Calculated properties

When VNiSi in C2/m is calculated with GGA-PBEsol, the compression modulus is 205 GPa.
We ran GGA-PBEsol on Zn2Hg2SeTe3 in Pmm2 and found that its compression modulus is 48 GPa.
When HfZrCN in I41md is calculated with PET-MAD-S 1.6 (machine-learned potential), the compression modulus is 208 GPa.
When Nb2CSb MAX phase is calculated with SevenNet-l3i5 (machine-learned potential), the compression modulus is 156 GPa.
We ran GGA-PBEsol on ZnSiSbAs in I212121 and found that its compression modulus is 64 GPa.
We ran HSE on Rh3Zn2Sb in P-3m1 and found that its compression modulus is 190 GPa.
We ran GGA-PBEsol on ScPd5Si in P4/mmm and found that its compression modulus is 178 GPa.
We ran MACE-MPA-0+D3(BJ) (machine-learned potential) on Ba3Mg2CdO6 in C2 and found that its compression modulus is 76 GPa.
When TlInBi2S4 in R-3m (1 + 1 superlattice) is calculated with PET-OMat-S (machine-learned potential), the compression modulus is 43 GPa.
We ran GGA-PBEsol on Mg4HgS5 in R3m and found that its compression modulus is 58 GPa.
We ran r²SCAN on Sc2NiPtSb2 in P-4m2 and found that its compression modulus is 117 GPa.
We ran PET-OMAD-S (machine-learned potential) on ZnMoPt6 in P4/mmm and found that its compression modulus is 252 GPa.
When La5YIn2N2 in I4/mmm is calculated with SevenNet-0 (machine-learned potential), the compression modulus is 71 GPa.
When InAlPSb in P-4m2 is calculated with LDA, the compression modulus is 64 GPa.
When Zn3S2Te in I-4m2 is calculated with LDA, the compression modulus is 84 GPa.
We ran PET-OMat-S (machine-learned potential) on In2CO in P-4m2 and found that its compression modulus is 96 GPa.
When Zn2PtAg in P4/mmm is calculated with GGA-PBEsol, the compression modulus is 144 GPa.
We ran PET-OMat-S (machine-learned potential) on NbSi4C5 in P3m1 and found that its compression modulus is 197 GPa.
When HfRuRhAl in F-43m is calculated with GGA-PBEsol, the compression modulus is 217 GPa.
When ordered Sn0.3Si0.7 in Imm2 is calculated with GGA-PBEsol, the compression modulus is 73 GPa.
When Mg2In3GaO8 in R-3m is calculated with GGA-PBEsol, the compression modulus is 146 GPa.
We ran PET-OMat-S (machine-learned potential) on Cu2CdGeS2Te2 in Fmm2 and found that its compression modulus is 53 GPa.
When Rh4SiP in R-3m is calculated with HSE, the compression modulus is 247 GPa.
When Ti2TaNbN4 in P3m1 is calculated with SevenNet-l3i5 (machine-learned potential), the compression modulus is 206 GPa.
When ordered SiSe0.5S1.5 in C2 is calculated with PET-OMAD-S+D3(BJ) (machine-learned potential), the compression modulus is 30 GPa.
When LaAu4ZnIn in I-4m2 is calculated with HSE, the compression modulus is 103 GPa.
We ran GGA-PBEsol on CsNCO in R3m and found that its compression modulus is 14 GPa.
We ran PET-OMAD-S (machine-learned potential) on In2Ga2P3Sb in R3m and found that its compression modulus is 62 GPa.
When Y3Sc2In2N7 in R-3m is calculated with PET-MAD-S 1.6 (machine-learned potential), the compression modulus is 169 GPa.
When Sr3CaSiGeO8 in C2 is calculated with MACE-MPA-0 (machine-learned potential), the compression modulus is 80 GPa.
We ran r²SCAN on TaNbN in P4/nmm and found that its compression modulus is 269 GPa.
We ran GGA-PBEsol on YAlF6 in Fm-3m and found that its compression modulus is 97 GPa.